Computed values

Task: estimate the r²SCAN result for an ordered Sc0.5In0.25Al0.25N(110) slab in P4/mmm (11.1 Å thick film).
Answer: ionization potential 4.0 eV

Q: What does HSE12s give for the (100) surface of Cs2MoOCl5 in I4mm (10.7 Å film)?
A: The ionization potential is 7.1 eV.

Task: estimate the sX-LDA result for an α-LiNbWO6(100) slab (7.0 Å thick film).
Answer: ionization potential 9.2 eV

Q: What does r²SCAN give for the (11-20) surface of KLaS2 in R-3m (6.4 Å film)?
A: The ionization potential is 4.3 eV.

Task: estimate the TASK result for a film with its surfaces parallel to the (100) planes of ordered Hf0.5Zr0.5SnS4 (ca. 12 Å thick).
Answer: ionization potential 6.3 eV

Q: What does HISS+SOC give for a Na2TlPS4(100) slab in I-42m (7.0 Å thick film)?
A: The ionization potential is 6.6 eV.

Q: What does r²SCAN give for the (11-20) surface of GaAlAsSb in R3m (8.4 Å film)?
A: The ionization potential is 5.1 eV.

Q: What does HSE03 give for v_Sn^0 (site 1 of 4) in a sheet of ordered Mg0.5Zn0.5Sn2O3 (supercell size: 36 atoms) (remark: doubtful)?
A: The ionization potential is 5.4 eV.

Task: estimate the r2SCAN+rVV10 result for an atomically thin sheet of CrSeI in P21/m (2 monolayers).
Answer: ionization potential 5.6 eV

Task: estimate the r2SCAN+D3(BJ)-ATM result for an atomically thin sheet of SnPtS2Se2 (remark: doubtful).
Answer: ionization potential 5.7 eV

Task: estimate the r2SCAN+D3(BJ)-ATM result for a Sr2ScO3F(100) slab in P4/nmm (6.0 Å thick film).
Answer: ionization potential 4.1 eV

Task: estimate the SCAN result for a sheet of SrMg2I6.
Answer: ionization potential 6.8 eV